First-principles data

When the reaction O-H* + Ru(EtCp)(dmpd) → O-Ru(EtCp)* + Hdmpd (Ru(EtCp)(dmpd) = (2,4-dimethylpentadienyl)(ethylcyclopentadienyl)ruthenium) at a full inhibitor layer of butylphosphonic acid (bound by BuPO3H2 + OH* → PC4H10O3* + H2O; 3.4 per nm²), less one molecule per cell, on amorphous SiO2 with 4.1 OH per nm² (1.45 nm² cell) is calculated with HSE06-D3(BJ)//r²SCAN+rVV10 (remark: not checked against measurements; an unconfirmed saddle; one patch of a glass that a learned potential made; the slab has a lower form), the apparent activation energy relative to the separated reactants is 1.00 eV, the activation energy Ea referenced to the adsorbed state is 1.99 eV and the ΔETS = ETS(with inhibitor) − ETS(without inhibitor), best site on each surface is 1.56 eV.